Task: estimate the HSE06 result for KLiO (I4/mmm).
Answer: density 1.738 g/cm³, mean distance to the nearest neighbour 2.089 Å, lattice constant a 9.427 Å, lattice constant c 5.335 Å and mean distance from the Li site to its 2 nearest neighbours 1.770 Å

Task: estimate the r2SCAN result for Au2AsPSe8 (C2).
Answer: density 5.683 g/cm³, mean distance to the nearest neighbour 2.347 Å, lattice constant a 9.270 Å, lattice constant b 7.821 Å, lattice constant c 9.261 Å and β of the conventional cell 99.97 °

Q: What does PBEsol give for RbSbTe2 (R3m)?
A: The elastic Debye temperature is 168.4 K.

Task: estimate the HSE06 result for YPtAs (P-6m2).
Answer: density of states within about 0.2 eV of the Fermi level 0.301 states/eV per atom and mean Fermi velocity 6.286 10⁵ m/s

Q: What does PET-OMAD-S (machine-learned potential) give for GePb3SiC4Sn (P1)?
A: The highest zone-centre vibration of the computed cell is 701.9 cm⁻¹ and the energy of mixing from GeSi4C4Sn and GePb4C4Sn in the I-4 structure is 14.43 meV/atom.

Q: What does r2SCAN give for BaCaBeSb2 (Cmc21)?
A: The calculated band gap is 0.44 eV.

Task: estimate the HSE06 result for TiCuZnGe (Pmmm).
Answer: formation energy -0.33 eV per atom

Task: estimate the PBEsol result for BiSbTe3 (P21/m).
Answer: formation energy -0.13 eV per atom

Q: What does PET-MAD-S 1.6 (machine-learned potential) give for CsAuF6 (R-3m) (-1% biaxial strain in the (0001) plane)?
A: The volume is 18.3 Å³ per atom.

Task: estimate the MACE-MPA-0 (machine-learned potential) result for CuInAl4O8 (F-43m).
Answer: longitudinal speed of sound in a polycrystal 7.607 km/s, transverse speed of sound in a polycrystal 3.850 km/s and elastic Debye temperature 591.6 K

Task: estimate the vdW-DF3-opt1 result for BiSe2 (bismuth diselenide) (Ibam).
Answer: density of states within about 0.4 eV of the Fermi level 0.278 states/eV per atom

Task: estimate the LDA result for ZnIn2Se4 (zinc indium selenide) (P-42m) (+1% biaxial strain in the (001) plane) (remark: without LO-TO splitting).
Answer: highest zone-center phonon 229 cm⁻¹